The band of the antisymmetric C-H stretch of CH3 bonded to C (the higher in wavenumber of 2 such; 4 modes per cell) at the reacting site after the step Si-H* + Ir(acac)3 → Si-Ir(acac)2* + Hacac on H-passivated Si(100)-2×1 surface made up of H–Si–Si–H dimers (1.2 nm² cell) was studied in rev-vdW-DF2 (remark: not checked against measurements; the product may have lower forms), where its out-of-plane IR intensity per cell equals 2.7 km/mol.
Within PBEsol, the band of the antisymmetric N-H stretch of NH2 bonded to Mo (mixed with the antisymmetric N-H stretch of weakly hydrogen-bonded NH2 bonded to Si; one mode per cell) at the reacting site after the step N-MoF5* + NH3 → N-MoF4(NH2)* + HF (earlier: MoF6 binds at N-H and loses F as HF; one surface proton had also moved) on β-Si3N4(0001) with 6.0 NH2 and 6.0 NH per nm² (1.5 nm² cell) (remark: not checked against measurements; the product may have lower forms) is found to have an out-of-plane IR intensity per cell of 11 km/mol.
The band of the Al-O stretch of OH bonded to Al (mixed with the bend of OH bonded to Al; motion of the slab's own bonds; 4 modes per cell) at the reacting site before the step O-H* + HfCl4 → O-HfCl3* + HCl on OH/H-terminated AlN(10-10) (one OH on each surface Al, one H on each surface N) (0.9 nm² cell) was studied in PBEsol (remark: not checked against measurements), where its out-of-plane IR intensity per cell equals 190 km/mol.
The band of the twist of CH2 bonded to C and N (3 modes per cell) at the reacting site after the step Si-H* + Hf(NEtMe)4 → Si-Hf(NEtMe)3* + HNEtMe on Si0.5Ge0.5(100)-(2×1), with one H on each dimer atom (1.2 nm² cell) was studied in r²SCAN+rVV10 (remark: not checked against measurements; one random arrangement of the alloy; the product may have lower forms), where its out-of-plane IR intensity per cell equals 3.5 km/mol.
The band of the O-H stretch of hydrogen-bonded OH bonded to two Hf (2 modes per cell) at the reacting site before the step O-H* + MoOCl4 → O-MoOCl3* + HCl on hydroxylated (-111) face of monoclinic-phase HfO2 with singly coordinated OH at 2.3 nm⁻² and bridging OH at 2.3 nm⁻² (1.3 nm² cell) was studied in PBEsol (remark: not checked against measurements; other bonds also changed, which the equation doesn't show), where its out-of-plane IR intensity per cell equals 93 km/mol.
The band of the bend of CH bonded to two C and Co (mixed with the C-C stretch of CH bonded to two C and Co; the 4th highest in wavenumber of 6 such; 2 modes per cell) at the reacting site after the step CoCp(CO)2 → Co(C5H5)(CO)* + CO* on pristine Ru(0001) (1.0 nm² cell) was studied in PBEsol (remark: not checked against measurements; the product may have lower forms), where its out-of-plane IR intensity per cell equals 0.7 km/mol.
Within PBEsol, the band of the rock of CH3 bonded to C (mixed with the symmetric N-C stretch of CH bonded to two C and N; the 5th highest in wavenumber of 8 such; one mode per cell) at the reacting site after the step SiH3(NiPr2) → SiH3* + NiPr2* on pristine Mo(110) (1.1 nm² cell) (remark: not checked against measurements; the product may have lower forms) is found to have an out-of-plane IR intensity per cell of 1.1 km/mol.
Within PBEsol, the band of the antisymmetric deformation of CH3 bonded to O (4 modes per cell) at the reacting site after the step O-Hf(OMe)3* → O-HfH(OMe)2* + H2C=O (earlier: Hf(OMe)4 monomer binds at O-H and loses OMe as MeOH) on α-cristobalite SiO2(101) with 4.9 single silanols per nm² (1.6 nm² cell) (remark: not checked against measurements; another conformer than in r2SCAN+rVV10; the product may have lower forms) is found to have an out-of-plane IR intensity per cell of 5.5 km/mol.
Within PBEsol, the band of the C-C stretch of CH3 bonded to C (one mode per cell) at the reacting site after the step O-SiMe3* + ZnEt2 → O-ZnEt* + SiMe3Et (earlier: SiMe3(NMe2) binds at O-H and loses NMe2 as HNMe2) on hydroxyl-covered (0001) face of alpha-Al2O3 with 15.3 bridged OH groups/nm² (1.4 nm² cell) (remark: not checked against measurements; another conformer than in r2SCAN+rVV10; the product may have lower forms) is found to have an out-of-plane IR intensity per cell of 0.4 km/mol.
The band of the symmetric La-O stretch of OH bonded to Hf and two La (mixed with the antisymmetric La-O stretch of O bonded to Hf and three La; skeletal bend at Hf bonded to two Cl and four O; one mode per cell) at the reacting site after the step O-HfCl3* + H2O → O-HfCl2(OH)* + HCl (earlier: HfCl4 binds at O-H and loses Cl as HCl) on hydroxylated hexagonal La2O3(0001), with 10.0 OH per nm² (1.2 nm² cell) was studied in PBEsol (remark: not checked against measurements; one of several forms of this termination; the product may have lower forms; less sure, as it couples to atoms that were held), where its out-of-plane IR intensity per cell equals 11 km/mol.
The band of the O-H stretch of weakly hydrogen-bonded OH bonded to Ga and W (one mode per cell) at the reacting site after the step O-H* + WF6 → O-WF5* + HF on a-InGaZnO4 with 6.9 surface OH sites per nm² (1.2 nm² cell) was studied in PBEsol (remark: not checked against measurements; one small patch, and a learned potential made the glass; the product may have lower forms), where its out-of-plane IR intensity per cell equals 19 km/mol.
Within PBEsol, the band of the O-H stretch of weakly hydrogen-bonded OH bonded to Si (one mode per cell) on amorphous Si2N2O at surface coverages of 1.7 nm⁻² for NH2, 3.4 nm⁻² for OH and 3.4 nm⁻² for NH (1.2 nm² cell) (remark: not checked against measurements; one small patch, and a learned potential made the glass; rough, from few k-points) is found to have an IR band intensity per simulation cell (sum over both field directions parallel to the surface) of 590 km/mol.
The band of the symmetric Rh-N stretch of NH2 bonded to two Rh (2 modes per cell) at the reacting site after the step N2H4 → NH2* + NH2* (N2H4 dissociates at its N-N bond) on bare Rh(111) (1.0 nm² cell) was studied in rev-vdW-DF2 (remark: not checked against measurements; the product may have lower forms), where its out-of-plane IR intensity per cell equals 0.5 km/mol.
Within PBEsol, the band of the scissor of SH2 bonded to Zn (3 modes per cell) at the reacting site after the step S-H* + MoO2Cl2 → S-MoO2Cl* + HCl on one-third dissociated H2S monolayer on zinc-blende ZnS(110) (one molecule per surface Zn, fragments SH and H) (1.2 nm² cell) (remark: not checked against measurements; the product may have lower forms) is found to have an out-of-plane IR intensity per cell of 1.7 km/mol.
The band of the Ge-Cl stretch of Cl bonded to Ge (9 modes per cell) on Ge(111) with a full monolayer of Cl in on-top sites (1.2 nm² cell) was studied in PBEsol (remark: not checked against measurements), where its out-of-plane IR intensity per cell equals 47 km/mol.
Within rev-vdW-DF2, the band of the antisymmetric deformation of CH3 bonded to N (3 modes per cell) at the reacting site after the step SiMe3(NMe2) → SiMe3* + NMe2* on bare GaAs(110) surface with no adsorbates (1.4 nm² cell) (remark: not checked against measurements; the product may have lower forms) is found to have an out-of-plane IR intensity per cell of 2.0 km/mol.